We ran DFT-r2SCAN on cubic NOPa in F4̄3m and found that its calculated energy gap is 2.4 eV.
When tetragonal Ru₅Sc₂Si₂Zr in P4/mbm is calculated with DFT-r2SCAN, the calculated energy gap is 0.0 eV.
We ran r2SCAN+rVV10 on orthorhombic InNaTe in Cmcm and found that its calculated energy gap is 0.1 eV.
We ran DFT-r2SCAN on orthorhombic HfTi₂ in Cmcm and found that its calculated energy gap is 0.0 eV.
When monoclinic Cs₂Li₂NpTe₄ in C2/m is calculated with DFT-HSE06, the calculated energy gap is 1.4 eV.
When triclinic CaCdO₇P₂ in P1̄ is calculated with DFT-r2SCAN, the calculated energy gap is 4.6 eV.
When triclinic Ba₈Bi₄O₁₇ in P1 is calculated with DFT-HSE06, the calculated energy gap is 1.7 eV.
When cubic NaPrTe₂ in Fd3̄m is calculated with DFT-HSE06 (remark: 4f levels left out), the calculated energy gap is 1.6 eV.